{"formula": "amorphous ternary oxide containing indium and gallium in a mole ratio of 1 to 5", "case": "Ga atom (bonded to 4 O; 3.46 Å from the defect) at an O vacancy holding two H (charge +2; as one H on metal and a hydroxyl; the missing O was bonded to 1 In and 2 Ga; nearest metals Ga at 1.8 Å, Ga at 1.9 Å, In at 2.5 Å, Ga at 3.2 Å and Ga at 3.6 Å)", "xc": "DFT (r2SCAN)", "remark": "not checked against measurements; a learned potential made the glass; without the cell's charged background, about 0.2 eV higher per unit of positive charge; with the core hole its sign may differ", "initial-state Ga 1s core-level binding energy shift relative to the Ga average in the defect-free film [eV]": -0.03, "initial-state gallium 1s core-electron binding energy minus that of the same atom without the defect [eV]": 0.10}
{"formula": "(101) surface of α-cristobalite SiO2 with Si-CH3 groups at a coverage of 4.9 nm⁻²", "case": "surface C atom (bonded to 3 H, and to O of the adsorbate; 3.1 Å above the adsorbate-free surface's top heavy atom) beside reacted RuO4 (turned into CH3O4Ru (with CH3 from the slab, on Si)), coverage = 0.61/nm2", "xc": "r2SCAN on r2SCAN+rVV10 geometries", "remark": "other products may be lower", "ground-state q_Bader(C) [e]": 0.47, "final-state partial charge on C from Bader analysis, including the charge of the core hole [e]": -0.59}
{"formula": "2H-WS2", "sg": "P63/mmc", "case": "Ti on W's site, net spin 1 μB at charge -1 and 0 μB at charge -2", "xc": "DFT (r2SCAN)", "remark": "an unsure charge correction; such values missed their lab check", "E_rel (q = -1, from the q = -2 geometry) [eV]": 0.01, "Huang–Rhys factor in charge state -1, starting from the geometry of charge state -2": 0.62, "1D effective phonon energy ħΩ, charge -1, -1/-2 CCD [meV]": 21, "E_rel (q = -2, from the q = -1 geometry) [eV]": 0.01, "Huang–Rhys factor in charge state -2, starting from the geometry of charge state -1": 0.62, "1D effective phonon energy ħΩ, charge -2, -1/-2 CCD [meV]": 21}
{"formula": "(0001) facet of LaF3", "case": "reaction La(tfac)2* + F* → La vacancy + LaF(tfac)2(g) (tfac = trifluoroacetylacetonate) at a top La atom (originally bonded to 9 F), 1.33 nm² supercell", "xc": "HSE06-D3(BJ)//r2SCAN+rVV10", "remark": "not checked against measurements; a state may be metastable", "desorption energy of the etching product [eV]": 5.39}
{"formula": "bare β-Si3N4 (10-10) surface", "case": "surface Si atom (bonded to 3 N, and to P of the adsorbate; 0.2 Å above the adsorbate-free surface's top heavy atom) beside intact adsorbed PH3, coverage = 0.76/nm2", "xc": "r2SCAN ΔSCF on r2SCAN+rVV10 geometries", "remark": "its lab check passed, but had no case like this", "E_B(Si 2p3/2) (adsorbate-free surface E_vac = 0, calibrated to one experimental line) [eV]": 108.05, "XPS chemical shift of Si 2p3/2 from the substrate component [eV]": 0.66, "Si 2p3/2 CLS in the initial-state approximation, relative to the substrate peak [eV]": 0.63, "ΔBE_final(Si 2p3/2) vs. substrate peak [eV]": 0.03}
{"formula": "monoclinic HfO2", "sg": "P21/c", "case": "F on O's site next to Y on Hf's site, in its lowest form at each charge", "xc": "DD-r2SCAN", "remark": "the supercell may bias an open shell's anisotropy; not checked against measurements", "lowest principal value of the elastic dipole tensor for q = +1, E_F = E_VBM (positive = expansive) [eV]": 5.9, "elastic dipole P_mid (intermediate eigenvalue, positive for outward expansion of the crystal), charge +1, E_F = VBM [eV]": 10.0, "P_1 in the +1 charge state for E_F = E_v (elastic dipole principal values ordered P_1 ≥ P_2 ≥ P_3, positive for dilatation of the crystal) [eV]": 11.7}
{"formula": "amorphous mixed oxide of indium, gallium and zinc in the atomic proportions 3:1:1", "case": "O atom (bonded to 2 In and 1 Zn; 2.83 Å from the defect) at interstitial H (charge +1; as a hydroxyl; nearest metals In at 2.5 Å, Ga at 2.6 Å, Zn at 2.6 Å, In at 2.6 Å and In at 2.7 Å)", "xc": "LAK on r2SCAN geometries", "remark": "such values missed their lab check; a learned potential made the glass", "C_Q (e²qQ/h) of ¹⁷O [MHz]": 3.78}
{"formula": "B_Si–H near the SiO2-on-Si(001) interface, model 3", "case": "Si side of interface 1, d = 7.7 Å", "xc": "HISS", "remark": "one site in one model; not checked against measurements", "binding energy of H relative to a free H atom (positive if bound), charge state -1 before and after binding [eV]": 0.99, "binding energy E_b with respect to a free H atom (E_F at the Si VBM, E_b > 0 if bound) [eV]": 2.58, "hydrogen binding energy referenced to the free atom for a Fermi level in the middle of the silicon band gap (positive when bound) [eV]": 1.88, "binding energy E_b with respect to a free H atom (E_F at the Si CBM, E_b > 0 if bound) [eV]": 1.18}
{"formula": "O dangling bond (backed by three Hf) near the interface of amorphous HfO2 on monolayer MoS2", "case": "1.4 Å into the amorphous HfO2 from interface 2, total charge 0, reaction: O-H + H′2 → O-H′ + HH′", "xc": "HSE06+D3(BJ)", "remark": "one path at one site in one model; more than one step, with one saddle converged; not checked against measurements", "energy at the top of the reaction barrier, taking the isolated uncharged passivated site plus H2 in vacuum as zero [eV]": 1.22}
{"formula": "Cl-covered Ge(001)-2×1", "case": "reaction SiH4(g) + Cl* → SiH3* + HCl(g) (exchange with a surface group; the two bonds swap partners) at a surface Sn atom next to Ge, 2.56 nm² cell", "xc": "r2SCAN+rVV10", "transition-state interatomic distance of the Si–Sn bond made in the reaction [Å]": 2.90, "transition-state interatomic distance of the H–Cl bond made in the reaction [Å]": 1.90, "R(Si-H) in the transition-state geometry, bond broken [Å]": 1.67, "R(Sn-Cl) in the transition-state geometry, bond broken [Å]": 3.35, "lower limit of the transition-state imaginary frequency [1/cm]": 512}
{"formula": "amorphous ternary oxide containing indium and zinc in a mole ratio of 2 to 1", "case": "H atom (of a hydroxyl; nearest O at 0.971 and 2.10 Å; its O has Zn at 2.03 Å (which has 5 O), Zn at 2.05 Å (4 O), Zn at 2.18 Å (6 O)) at interstitial H (charge -1; as a hydroxyl; nearest metals Zn at 2.4 Å, Zn at 2.5 Å, Zn at 2.5 Å, Zn at 2.6 Å and In at 3.0 Å)", "xc": "DFT (r2SCAN)", "remark": "such values missed their lab check, which had only other elements; a learned potential made the glass; it may ionize in a larger cell; metals trap two of the electrons, and in HSE06 such forms are almost never as stable as charge +1", "²H quadrupole coupling constant C_Q [MHz]": 0.279, "EFG asymmetry parameter η": 0.06}
{"formula": "GaAs(100)-(2×2), ending in As dimers with one H each", "case": "etch step *Ga + *AsH + HCl(g) + H2O(g) → *Ga-Cl + *AsH-H + H2O(g) (HCl splitting its H-Cl bond over Ga and AsH, with H2O as the proton's relay), 1.28 nm² cell", "xc": "r2SCAN+rVV10", "r(Ga-Cl) at the TS, bond formed [Å]": 2.57, "r(O-H) at the TS, bond formed [Å]": 1.04, "r(As-H) at the TS, bond formed [Å]": 2.10, "interatomic Cl-H distance in the activated complex (bond cleaved by the reaction) [Å]": 1.84, "interatomic O-H distance in the activated complex (bond cleaved by the reaction) [Å]": 1.05, "lower limit of the imaginary vibrational frequency at the transition state [1/cm]": 35}
{"formula": "amorphous mixed oxide of indium, gallium and zinc in the atomic proportions 1:1:4", "case": "O atom (bonded to 4 Zn; 2.52 Å from the defect) at an O vacancy (charge 0; the missing O was bonded to 3 Zn; nearest metals Zn at 1.6 Å, Zn at 1.7 Å, Zn at 2.1 Å, Zn at 3.0 Å and Zn at 3.0 Å)", "xc": "DFT (r2SCAN)", "remark": "such values missed their lab check; a learned potential made the glass", "C_Q (e²qQ/h) of ¹⁷O [MHz]": 1.72, "EFG asymmetry parameter η": 0.48}
{"formula": "amorphous mixed oxide of indium, gallium and zinc in the atomic proportions 1:4:1", "case": "O atom (bonded to 3 Ga and 1 Zn; 3.77 Å from the defect) at an O vacancy holding two H (charge +2; as one H on metal and a hydroxyl; the missing O was bonded to 2 Ga and 1 Zn; nearest metals Ga at 1.8 Å, Ga at 1.9 Å, Zn at 2.6 Å, Ga at 2.9 Å and Ga at 3.7 Å)", "xc": "LAK on r2SCAN geometries", "remark": "such values missed their lab check; a learned potential made the glass", "C_Q (e²qQ/h) of ¹⁷O [MHz]": -3.53}
{"formula": "Hf in place of one Si atom 0.4 Å below the Sc-terminated ScSi(010) surface", "case": "axes c < a < b", "xc": "rev-vdW-DF2", "remark": "this method missed its lab check on pure metals; run without spin, though it may be magnetic; reference state: run without spin, though it may be magnetic", "energy of the impurity at this site relative to the same kind of site 5.4 Å deep (negative means more stable here) [eV]": -0.55}
{"formula": "clean NiAl(110) surface", "case": "ordered monolayer of the carboxylic acid C8H8O2 (R-COOH → RCOO* + ½ H2, R = benzyl), 4.33 molecules/nm², 2 per cell", "xc": "BEEF-vdW on rev-vdW-DF2 geometries", "remark": "not checked against measurements", "energy of reaction per attached molecule starting from the unfunctionalised substrate and the gas (negative if downhill) [eV]": -1.57, "WF of the uncoated surface [eV]": 4.89}
{"formula": "the reaction SiBr2CH3* → CH3* + SiBr2* on Si-terminated HfSi(210) (axes b < c < a)", "xc": "RPBE//rev-vdW-DF2", "activation energy from the adsorbed reactant [eV]": 1.36}
{"formula": "splitting of RuO(CH2CHCHCH2)* into co-products RuO* and CH2CHCHCH2* on the (10-15) face of ruthenium", "xc": "harmonic transition-state theory on rev-vdW-DF2", "remark": "this method missed its lab check on barriers", "log10 of the site-normalized backward rate constant in s⁻¹ at unit coverages, 300 °C": 5.2}
{"formula": "a single Zr adatom on bare AlN(10-10)", "xc": "rev-vdW-DF2", "remark": "the same calculation in r2SCAN+rVV10 missed its lab check on metal adatoms", "E_b of the adatom relative to the free atom (negative = bound) [eV]": -4.859}
{"formula": "substitutional Pt on the Ru site in amorphous Ru72B28", "case": "average over sites", "xc": "DFT (r2SCAN)", "remark": "not checked against measurements; a learned potential made the glass; some hops differ from the host atom's; sites were chosen for an easy hop of the host's atom", "binding energy of the solute–V_Ru pair at neighbouring sites (positive = bound) [eV]": 0.34}
{"formula": "rhombohedral Bi3SbTe6", "sg": "#166", "case": "N substituting for Te, ordered alloy, Wyckoff position 6c coordinated by 3 Bi atoms at 3.07 Å on average", "xc": "hybrid DFT (HSE06)", "remark": "a lower state may be missing; this method missed its lab check", "max. stable charge state q [e]": 0.00, "lowest stable charge state [e]": -1}
{"formula": "substitutional carbon (C_O) with additional fluorine near the a-SiO2/a-InGaZnO4 heterointerface", "case": "at a depth of 5.4 Å in amorphous InGaZnO4 from interface 1", "xc": "DFT (r2SCAN)", "remark": "one site in one model; one charge is only metastable; the glass itself may hold the carrier; includes a wider rearrangement of the stack; an unsure charge correction; the same calculation in HSE06 missed its lab check", "Fermi level above the amorphous InGaZnO4 VBM at which charge states +5 and +3 have equal formation energy [eV]": 1.97}
{"formula": "aqueous cleavage of the In-O bond of In(OH)2(H2O)-OSn(OH)3 (a cluster model of an oxide of In, Ga, Zn or Sn, such as IGZO or ITO) by H2O2 (keeping its O-O bond)", "case": "with 3 extra explicit water molecules and 1 M etchant, route where the new group first attaches to the metal", "xc": "ωB97M-V/C-PCM//B3LYP-D4", "remark": "this method missed its lab check; the metal has fewer neighbors than in many solids, so may react far more easily than its film; the metal may hold too few waters; ωB97M-V's barriers on metals are below measured ones; forms with a further bridge, which can be much lower, were left out", "log10(k_Eyring/s⁻¹) per bond at 25 °C with 1 mol/L etchant": 4.1}
{"formula": "low-density a-InGaZnO4 model with ρ = 5.24 g·cm⁻³", "case": "O atom (neighbours Zn at 1.92 Å (which has 4 O), In at 2.07 Å (4 O), In at 2.12 Å (4 O); 1.87 Å from the defect) at an O vacancy (charge +2; the missing O was bonded to 1 In, 1 Ga and 1 Zn; nearest metals Zn at 1.8 Å, In at 2.3 Å, Ga at 2.5 Å, Ga at 3.5 Å and In at 4.0 Å)", "xc": "DFT (r2SCAN)", "remark": "not checked against measurements; a learned potential made the glass; includes a lasting rearrangement of the glass; without the cell's charged background, about 0.2 eV higher per unit of positive charge; with the core hole its sign may differ", "initial-state O 1s core-level binding energy shift relative to the O average in the defect-free film [eV]": 0.57, "initial-state oxygen 1s core-electron binding energy minus that of the same atom without the defect [eV]": 1.20}